{"compound": "P on Si's site near the interface of HfO2/SiO2 on Si0.75Ge0.25(001) strained to Si", "system": "2.1 Å into the Si0.75Ge0.25 from interface 1, the upper (001) face of Si0.75Ge0.25 against SiO2", "method": "TASK", "remark": "one site in one model; shallow levels aren't counted; includes a wider rearrangement of the stack", "stable charge with the Fermi level at the VBM of Si0.75Ge0.25 [e]": 1, "stable charge with the Fermi level at the CBM of Si0.75Ge0.25 [e]": 0.00}